{"formula": "Cd₂MgPd₅", "sg": "I4/mmm", "xc": "LDA", "formation energy [eV/atom]": -0.45}
{"formula": "Li4FeP2", "sg": "Immm", "xc": "MACE-MPA-0 (machine-learned potential)", "formation energy [eV/atom]": -0.22}
{"formula": "MgHg2S2Se", "sg": "Cmc21", "xc": "SOGGA11", "formation energy [eV/atom]": -0.54}
{"formula": "Co₂Hf₄NiPd", "sg": "Pmm2", "xc": "PBEsol", "formation energy [eV/atom]": -0.51}